DFT (r2SCAN) run on Mn5Si3-type Zr5Si3 in P63/mcm finished: bulk modulus = 133 GPa